Computed values

According to r2SCAN ΔSCF, a Ru atom (bonded to 1 O at 1.93 Å and 9 Ru at 2.55 to 2.75 Å; bonded to the added O; 4.1 Å into the electrode from the electrode's other outer plane) at interstitial O (3.5 Å into the electrode from the electrode's outer plane) in a stack of Ru(0001)/a-SiO₂/Ru(0001) MIM structure with 1.1 added oxygen atoms per nm² (remark: atoms' shifts narrowly missed their lab check; one small model of the interface) has a Ru 3d binding-energy shift from gaseous RuO₄ (Fermi-level reference for the solid, vacuum-level reference for the gas) of -14.93 eV and a Ru 3d binding energy shift with respect to the average peak position within the electrode without the defect of 0.19 eV.